First-principles data

compound; case; method; remark; result
methylated amorphous SiO2 as a model for SiOCH, with 2.8 Si–CH3 nm⁻² and 1.4 OH nm⁻²; "reaction O-H* + Co(iPr-amd)2 → O-Co(iPr-amd)* + HiPr-amd (Co(iPr-amd)2 = bis(N,N'-diisopropylacetamidinato)cobalt) at a full inhibitor layer of (dimethylamino)trimethylsilane (bound by SiMe3(NMe2) + H* → SiC3H9* + C2H7N; 0.7 per nm²), surface cell area 1.45 nm², p = 10 Pa"; transition-state theory on rev-vdW-DF2//r2SCAN+rVV10; "not checked against measurements; from a constrained structure, not a true saddle; one patch of a glass that a learned potential made; the slab may have a lower form; with estimated vibrations"; "Arrhenius activation energy Ea with the adsorbed state as initial state, T = 250 °C 0.47 eV; lg(k/s⁻¹) for the reaction starting from the adsorbed state, 250 °C 7.0; log10 of the reactive sticking probability at 250 °C -7.0"
amorphous HfO2 with 6.7 OH/nm²; reaction O-H* + acetone → O-(acetone·H)*, surface cell area 1.19 nm², p = 10 Pa; transition-state theory on r2SCAN+rVV10; "this method missed its lab check on sticking probabilities; a lower path may exist; includes a surface proton's move; one patch of a glass that a learned potential made; the product can fall back, so it assumes a further step that takes 1 s; with estimated vibrations"; "common logarithm of the net per-site reaction rate in s⁻¹ at 150 °C, competition from other reactions ignored -9.3; common logarithm of the net per-site reaction rate in s⁻¹ at 250 °C, competition from other reactions ignored -10.5; common logarithm of the net per-site reaction rate in s⁻¹ at 350 °C, competition from other reactions ignored -11.2; common logarithm of the net per-site reaction rate in s⁻¹ at 450 °C, competition from other reactions ignored -11.8"
clean TiN (100) facet; "reaction [C6H5N]H* + AlH3(NMe3) → [C6H5N]AlH2(NMe3)* + H2 (AlH3(NMe3) = trihydrido(trimethylamine)aluminium) at a full inhibitor layer of aniline (bound by aniline → C6H6N* + ½ H2; 4.5 per nm²), A = 1.78 nm² per cell"; optB88-vdW//r2SCAN+rVV10; "not checked against measurements; its electronic state is in doubt"; activation barrier from the adsorbed state 2.32 eV
clean (110) surface of tungsten; "reaction Hf(NMe2)4 → C8H23HfN4* + H* (by C-H scission; Hf(NMe2)4 = tetrakis(dimethylamido)hafnium) at a full inhibitor layer of CF3C2H4SH (bound by CF3C2H4SH → C3H4SF3* + ½ H2; 6.1 per nm²), less one molecule per cell,, A = 1.48 nm² per cell"; r2SCAN+rVV10; "not checked against measurements; the reference layer relaxed to a lower form"; "ΔETS (vs. separated reactants) 1.86 eV; activation barrier from the adsorbed state 2.49 eV; ΔE‡ shift of the TS level by the inhibitor (inhibited − uninhibited, best site on each) 5.48 eV; reaction energy with the products still adsorbed, referenced to the separated reactants 0.24 eV"
clean (0001) surface of ruthenium; "reaction Hf(NMe2)4 → Hf(NMe2)3* + NMe2* (Hf(NMe2)4 = tetrakis(dimethylamido)hafnium) at a full inhibitor layer of pentanenitrile (bound by BuCN → C5H8N* + ½ H2; 2.5 per nm²), surface cell area 1.57 nm², p = 10 Pa"; transition-state theory on optB88-vdW//r2SCAN+rVV10; "not checked against measurements; an unconfirmed saddle; the inhibitors move aside, over an unknown barrier; the product can fall back, so it assumes a further step that takes 1 s; with estimated vibrations"; "common logarithm of the net per-site reaction rate in s⁻¹ at 150 °C, competition from other reactions ignored -21.5; common logarithm of the net per-site reaction rate in s⁻¹ at 250 °C, competition from other reactions ignored -21.2; common logarithm of the net per-site reaction rate in s⁻¹ at 350 °C, competition from other reactions ignored -21.0"